Simulation summary

With RPBE on PBEsol geometries, we obtain for Mo solute substituting for Ag at the edge dislocation with Burgers vector 1/2⟨110⟩ in Ag in Fm-3m, No. 225 (b = 1/2⟨110⟩, ξ ∥ ⟨112⟩, (111) glide plane, defect repeated periodically every 9.9 Å along the line) (remark: the same calculation in r2SCAN missed its lab check; relaxed with another moment than this method's; only the best place tried, as it's hardly bound or is repelled) a segregation energy to the dislocation, sign chosen so that positive means attraction of -0.05 eV.
Calculations on gaseous TeCl(OSiMe3) (name: chloro(trimethylsiloxo)tellurium) with ωB97M-V//ωB97X-D3(BJ) yield a contribution of tellurium 5p atomic orbitals to the molecular orbital that loses an electron on vertical ionization of 80 %, a contribution of chlorine 3p atomic orbitals to the molecular orbital that loses an electron on vertical ionization of 10 %, a contribution of oxygen 2p atomic orbitals to the molecular orbital that loses an electron on vertical ionization of 8 % and a root-mean-square radius of the orbital emptied on vertical ionisation of 1.8 Å.